Q: What does DFT-PBE give for Ca2SnTeO6 (C2/m) (+1.5% biaxial strain parallel to (001))?
A: The ΔE vs. the undeformed cell is 3.555 meV/atom and the average in-plane stress (tensile positive) is 2.950 GPa.

Q: What does SevenNet-0 (machine-learned potential) give for In5PAs4 (I-4) (+1% biaxial strain in the (001) plane)?
A: The ΔE vs. the undeformed cell is 1.074 meV/atom and the average in-plane stress (tensile positive) is 0.585 GPa.

Q: What does PET-OMat-S (machine-learned potential) give for cubic strontium titanate (+3% uniaxial deformation along [001])?
A: The ΔE vs. the undeformed cell is 8.092 meV/atom and the uniaxial stress (+ tensile, − compressive) is 6.780 GPa.

Task: estimate the MEAM (force field) result for Fe3Co5 (Pmm2) (+1.6% biaxial strain parallel to (010)).
Answer: ΔE vs. the undeformed cell 8.804 meV/atom and average in-plane stress (tensile positive) 6.630 GPa